Computed values

In2AlAsSb2 in P3m1, Se substituting for Sb (next to 1 Al and 3 In), 1 in 8 / DFT-r2SCAN (remark: doubtful) / average DOS within approximately ±0.4 eV of the Fermi level: 0.137 states/eV per atom